Simulation summary

RPBE predicts that the point defect Pt_Co in cobalt metal (Co) (space group Fm-3m) (remark: this method missed its lab check) has a relaxation volume ΔV_rel of 5.7 Å³, a rate of change of formation energy with (111) in-plane biaxial tensile strain of -97 meV/% and a strain coefficient of the formation energy for uniaxial stress along [100], tension positive of -18 meV/%. DFT (r2SCAN) predicts that an O atom (bonded to 1 In and 3 Zn; 3.83 Å from the defect) at an O vacancy (charge +2; the missing O was bonded to 2 In, 1 Ga and 1 Zn; nearest metals Zn at 2.0 Å, Ga at 2.5 Å, In at 2.6 Å, In at 2.7 Å and Ga at 2.8 Å) in amorphous indium gallium zinc oxide with an atomic ratio of In:Ga:Zn = 2:1:2 (remark: such values missed their lab check; a learned potential made the glass) has a ¹⁷O quadrupole coupling constant (C_Q) of 1.70 MHz and a η_Q of 0.86. DFT (r2SCAN) predicts that an In atom (neighbours O at 2.05, 2.12, 2.23 and 2.29 Å; nearest metal Zn at 3.17 Å; 3.93 Å from the defect) at an O vacancy holding one H (charge 0; as H on metal; the missing O was bonded to 3 In; nearest metals In at 2.0 Å, In at 2.2 Å, In at 2.3 Å, Zn at 3.1 Å and In at 3.1 Å) in amorphous InGaZnO4 (remark: a learned potential made the glass; the structure isn't a minimum in HSE06; it may ionize in a larger cell; this form is never the stable one in HSE06) has an integrated s spin density within the atom's PAW sphere of 0.027 electrons, a p-projected spin density integrated over the atomic PAW sphere of 0.020 electrons and a local d spin magnetization in the PAW sphere of 0.007 electrons. DFT (r2SCAN) predicts that ZrO2 in the centrosymmetric, antipolar orthorhombic Pbca structure (coherent with the (101) plane of the polar phase at 0% biaxial strain, in its own most stable orientation) (remark: not checked against measurements) has an energy difference from the polar Pca2_1 film, E − E_film(Pca2_1) of -8.9 meV per formula unit. RPBE//r²SCAN+rVV10 gives the etch step (*C)3CH + CH3(g) → (*C)3C• + CH4(g) (CH3• taking H) on diamond(111) with one H on each top C atom (in-plane cell area of 0.88 nm²) (remark: not checked against measurements) an E_ads = E(surface + reactant) − E(surface) − E(reactant) of 0.02 eV, a ΔE (separated reactants → separated products) of -0.44 eV, a reaction energy before product desorption (relative to isolated reactants) of -0.39 eV and a desorption energy of the gas-phase product of -0.04 eV. r²SCAN+rVV10 predicts that the band of the Si-O stretch of OH bonded to Si (mixed with the bend of OH bonded to Si; motion of the slab's own bonds; 6 modes per cell) at the reacting site before the step O-H* + SiMe2(NMe2)2 → O-SiMe2(NMe2)* + HNMe2 on α-cristobalite SiO2(101) with 4.9 single silanols per nm² (1.6 nm² cell) (remark: such values missed their lab check in r2SCAN+rVV10) has an ω_harm (lowest mode of the band) of 890 1/cm, an upper end of the band's harmonic frequency range of 957 1/cm, a harmonic frequency ω seen with the IR field perpendicular to the surface plane of 924 1/cm and a harmonic vibrational wavenumber for polarisation in the surface plane of 911 1/cm. HSE06 on r²SCAN+rVV10 geometries gives Pca2₁ Hf0.25Zr0.75O2 with 6.25% Gd on cation sites, compensated by vacancies on 1.56% of O sites (σ = 0, single SQS configuration, Zr23Hf7Gd2O63) (remark: not checked against measurements; 4f levels left out) a calculated E_g (counting any defect levels) of 4.88 eV. PBEsol on HSE06 geometries predicts that Ge_Y-V_O in cubic yttrium sesquioxide (space group Ia-3) (charge -2, spin 1/2, on the Y site with 6 O at a mean 2.28 Å, about C1 symmetry, nucleus: O with 3 Y at 2.11 to 2.19 Å, 3.3 Å from the atom with the most spin) has a ¹⁷O Fermi contact term of -9.13 MHz, an anisotropic part b of the ¹⁷O hyperfine interaction (A∥ = a_iso + 2b) of -2.79 MHz, an e²qQ/h for ¹⁷O of 1.17 MHz and a N↑ − N↓ in the atom's Voronoi cell of 0.027 electrons. DD-RSH-CAM gives Pt on Al's site in In3AlAs4 (space group P-43m) (an ordered alloy) (remark: a charge may not be stable) a highest stable charge q of 2 e. CCSD(T)//ωB97X-D3(BJ) predicts that the gas-phase dissociative electron attachment e⁻ + MoCl(NCMe)2 → MoCl(NCMe)⁻ (rearranged) + MeCN (NCMe: acetonitrile) (remark: not checked against measurements; some of this molecule's thresholds have a large triples correction) has a 0 K thermochemical threshold energy of 0.36 eV. LC-ωPBE-D3(BJ)/SMD//B3LYP-D4 gives scission of the silicon–oxygen bond of Si(OH)3-OB(OH)2, a cluster model of borosilicate glass, by OH⁻ accompanied by N(CH3)4⁺ in water (3 additional explicit water molecules, 1 M preassociated etchant, associative pathway) (remark: this method missed its lab check) a Δ‡G at 25 °C (greatest increase from the reactants or any preceding local minimum) of 57.2 kJ/mol and a base-10 logarithm of the per-bond Eyring rate in s⁻¹ at 25 °C and a pre-associated etchant concentration of 1 mol L⁻¹ of 2.8. r²SCAN on r²SCAN+rVV10 geometries gives an unsupported 8-cation-layer (101) slab cleaved from ferroelectric o-Hf0.5Zr0.5O2 (Pca21) (P along c, Hf and Zr ordered on alternate planes, F⁻ adsorption on the positive side and F-for-O substitution on the negative side, 2 of each per 37 Å²) (remark: not checked against measurements; includes the effect of the field from its faces' net charge; the bare film is only metastable; it may have no barrier to the lower form; only metastable) an energy change ΔE on adding charges to the faces of the bare film by uptake of HF and loss of H2O (per pair, negative when favoured) of -2.834 eV. DFT (r2SCAN) predicts that the recoil ejection of O from the surface of ruthenium (10-10) (clean starting surface, added oxygen coverage 2.2 nm⁻²) (topmost O, bonded to 3 Ru atoms of the slab, initial velocity along the outward normal, 0.92 nm² supercell, T = 0 K) has a mean oxygen-ruthenium bond length to the surface before the kick of 2.02 Å, a pre-kick Bader charge of the kicked O of -0.83 e and an average net atomic charge (Bader) per Ru atom bonded to it before the recoil is applied of 0.23 e. DD-PBE0 on HSE06 geometries predicts that Ga_Al-N_i in w-aluminium nitride (charge +2, spin 1/2, about C1 symmetry, nucleus: N with 4 Al at 1.85 to 1.91 Å, 2.85 Å from the atom with the most spin) has a ¹⁴N isotropic hyperfine coupling constant of 4.31 MHz, a ¹⁴N anisotropic hyperfine constant b (A∥ = a + 2b) of 1.45 MHz, an e²Qq/h (¹⁴N) of 0.32 MHz and a N↑ − N↓ in the atom's Voronoi cell of 0.025 electrons. DD-r²SCAN gives the point defect Mn_Si in disilicon dinitride oxide (Si2N2O) (space group Cmc21) (spin magnetic moments of 4 and 5 μB in charge states -1 and -2, respectively) a ΔQ in the one-dimensional configuration coordinate diagram (-1/-2) of 2.12 amu^½ Å and a max. atomic displacement, -1/-2 of 0.23 Å. LC-ωPBE-D3(BJ)/SMD//B3LYP-D4 gives the aqueous cleavage of the Si-O bond of Si(OH)2F-OSiH3 (a cluster model of SiO2) by water (4 further explicit waters, in pure water, associative path) (remark: this method missed its lab check; the change with temperature is unreliable) a log10 of the Eyring rate constant per bond (s⁻¹) in pure water at 80 °C of 2.8 and a log10 of the Eyring rate constant per bond (s⁻¹) in pure water at 160 °C of 2.6. r²SCAN+rVV10 on rev-vdW-DF2 geometries gives an ordered monolayer of the phosphonic acid C18H39O3P (R-PO(OH)2 → RPO3H* + ½ H2, R = octadecyl) on bare WC(0001), ending in W (3.9 molecules/nm², 2 per cell) (remark: not checked against measurements) a ΔE_rxn per molecule (vs uncoated surface + gas, negative if favourable) of -4.21 eV and a φ (uncoated substrate) of 5.15 eV. DFT (r2SCAN) gives single-layer GeSe with the SnS-type structure (at +4% strain along the armchair axis with the other axis held, in a form that is relaxed from a start with the two planes slid opposite ways, and the metals close together between the chalcogens, on the polar form's lattice) (remark: not checked against measurements) a total energy minus that of the polar form of 4.34 meV per 4-atom cell. r²SCAN + harmonic transition-state theory gives an N dangling bond (backed by two Si and one Ga) near the interface of Si3N4 on the polar faces of Al0.25Ga0.75N (1.5 Å into the amorphous Si3N4 from interface 1, the metal face, (0001), of Al0.25Ga0.75N against Si3N4, total charge 0, reaction: N-H → bare N + H on a nearby anion) (remark: one path at one site in one model; only H's modes are counted; no tunnelling; not checked against measurements) a KIE (k_H/k_D) of the forward reaction at 125 °C of 3.6, a KIE (k_H/k_D) of the forward reaction at 400 °C of 2.2, a reverse H/D kinetic isotope effect at 125 °C of 3.5 and a reverse H/D kinetic isotope effect at 400 °C of 2.3. hybrid DFT (HSE06) predicts that Ga_i near the a-Al2O3/a-InGaZn4O7 interface (4.7 Å into the amorphous Al2O3 from interface 1, bonded to 5 O at charge +3, bonded to 1 Al + 2 O at charge +1) (remark: one site in one model; a metastable level; not converged with the cell's size; this method missed its lab check; includes rebonding) has an ε_vert(+1→+2) − E_VBM(a-InGaZn4O7) of 0.47 eV, an E_relax after vertical transition (+1 → +2) of 1.67 eV and a ΔQ = (Σ m_i ΔR_i²)^½ between charge states +2 and +1 of 4.1 amu^½ Å. DFT (r2SCAN) predicts that a Ga atom (bonded to 4 O; 3.33 Å from the defect) at an O vacancy holding one H (charge +1; as H on metal; the missing O was bonded to 1 In, 2 Ga and 1 Zn; nearest metals Ga at 1.8 Å, Zn at 2.1 Å, Ga at 2.3 Å, In at 2.4 Å and Ga at 3.5 Å) in amorphous In-Ga-Zn oxide (In:Ga:Zn = 1:4:1) (remark: not checked against measurements; a learned potential made the glass; without the cell's charged background, about 0.2 eV higher per unit of positive charge; with the core hole its sign may differ) has a Ga 1s BE shift (initial state only) vs. mean Ga BE of the defect-free film of -0.27 eV and an initial-state Ga 1s core-level binding energy shift relative to the same atom in the defect-free structure of 0.07 eV. r²SCAN ΔSCF gives an In atom (neighbours O at 2.04, 2.04, 2.10, 2.20 and 2.59 Å; nearest metal Zn at 3.00 Å; 2.74 Å from the defect) at an O vacancy (charge +2; the missing O was bonded to 4 In; nearest metals In at 2.6 Å, In at 2.7 Å, In at 2.7 Å, In at 2.8 Å and Zn at 3.4 Å) in amorphous In-Zn mixed oxide with a molar In-to-Zn ratio of 1:1 (remark: not checked against measurements; a learned potential made the glass; includes a lasting rearrangement of the glass; without the cell's charged background, about 0.2 eV higher per unit of positive charge) an In 3d XPS binding energy shift vs. the mean over In atoms in the defect-free film of 0.48 eV. HISS gives O vacancy in the vicinity of the a-SiO2/a-HfO2 interface (model no. 2) (5.3 Å into the amorphous SiO2 from interface 1, total charge 0, reaction: Si-Si + a free H atom → Si• + H-Si, or a bridge of H) (remark: one path at one site in one model; not checked against measurements) an E_initial (ref. neutral site + isolated H atom) of 0.06 eV, an energy of the transition state relative to the neutral site alone and a free H atom of 0.19 eV and a final-state total energy relative to the neutral site and atomic H in vacuum of -1.68 eV. r²SCAN+rVV10 gives the etch step (*Ge)(*Si)SiF2 + F(g) → (*Ge)SiF3 + *Si• (F• breaking the Si-Si back bond; once the site has reacted with 1 F2; Ge in place of one of the site's Si neighbours) on Si(100)-(2×1):F with one F on each dimer atom (cell area 1.18 nm²) (remark: this method missed its lab check on barriers; no saddle was found; semilocal DFT tends to lower or remove radicals' barriers; the path was followed in a higher electronic state) an activation barrier relative to the initial state of 0.00 eV. PW6B95-D3(BJ)//ωB97X-D3(BJ) gives gaseous Ni((CH3)3CNH)(acac) (acac: acetylacetonate) (remark: the singlet is spin-contaminated, so the true gap may be twice this) a ΔE(triplet → singlet) of 26.2 kJ/mol. hybrid DFT (HSE06) gives V_O-V_O in zirconium(IV) silicate (ZrSiO4) (space group I41/amd) (charge -1, spin 1/2, about C2 symmetry, nucleus: O with 1 Si at 1.62 Å and 2 Zr at 2.12 to 2.32 Å, 2.32 Å from the atom with the most spin, mean of 2 alike) (remark: this charge is never the stable one) a ¹⁷O Fermi contact term of -1.62 MHz, an anisotropic part b of the ¹⁷O hyperfine interaction (A∥ = a_iso + 2b) of -1.39 MHz, an e²qQ/h for ¹⁷O of -2.89 MHz, a quadrupolar asymmetry parameter η_Q of 0.70, a N↑ − N↓ in the atom's Voronoi cell of 0.017 electrons and a p-projected spin magnetization within the atom's PAW sphere of 0.003 electrons. ωB97X-D3(BJ) predicts that the activated complex through which GaH2(CH3) and SiH4 exchange ligands in the gas phase to form GaH3 and SiH3CH3 (on the singlet potential energy surface) has an imag. freq. (abs. value) of 429 1/cm, a Ga–Si bond length (additional bond between the reactants) of 2.61 Å, a Mayer bond order (MBO) of the additional Ga–Si bond linking the reactants of 0.34 and an overall charge on the first reactant's atoms by Hirshfeld (stockholder) partitioning of 0.02 e. RPBE//rev-vdW-DF2 gives the reaction Co(acac)2* → Co(acac)* + acac* on Si-terminated CoSi2(111) precovered with 8.1 H per nm² (1.49 nm² cell, acac: acetylacetonate) (remark: the layer has a lower arrangement that the search missed; DFT didn't follow the whole path; the reactant is unbound in this method, so this means little) an intrinsic activation energy of the surface step, from the adsorbed reactant of 0.47 eV. hybrid DFT (HSE06) gives oxygen vacancy near the Al2SiO5/GaN(0001) interface (3.7 Angstrom into the amorphous Al2SiO5 layer from interface 2, the N-face (000-1) GaN/Al2SiO5 interface, site bonded to 1 Al, 1 Si) (remark: one site in one model; a metastable level; includes a wider rearrangement of the stack; not converged with the cell's size; this method missed its lab check) a thermodynamic charge transition level ε(+1/0) referenced to the GaN valence band maximum of 2.73 eV, a (+1/0) charge transition level below the CBM of GaN of 0.48 eV, a defect level (+1/0) above E_V of a-Al2SiO5 of 3.63 eV and a (+1/0) charge transition level below the CBM of amorphous Al2SiO5 of 2.09 eV. ωB97M-V/SMD//B3LYP-D4 with no outer waters predicts that aqueous [VCl2(OH)2(H2O)2]⁻ (octahedral, triplet) has a highest occupied orbital eigenvalue ε_H of -8.593 eV, a LUMO level (possibly a diffuse orbital) of 0.621 eV, an implicit solvation energy of -316.0 kJ/mol and an electric dipole moment with respect to the center of mass of 10.23 D. RPBE//rev-vdW-DF2 predicts that the reaction Co(CO)3(NO)* → Co(CO)2(NO)* + CO* on Co/Si-terminated CoSi(100) precovered with 20.5 Co per nm² (1.17 nm² cell) has an E_TS relative to the gas-phase reactant of -1.29 eV. ωB97M-V//r²SCAN+rVV10 gives SiHCl3 adsorbed on bare rutile TiO2(110) (coverage 0.87 per nm², reacted: split into SiHCl2 (on O and Ti) and Cl (on Ti), 1 Si-Cl bond opened) (remark: not checked against measurements; depends on the slab's thickness; other products may be lower) an E_ads for reactive adsorption from the gas phase (negative if exothermic) of -2.17 eV.